Task: estimate the DFT (LDA) result for Ba3Y (P-6m2).
Answer: volume per atom 43.5 Å³/atom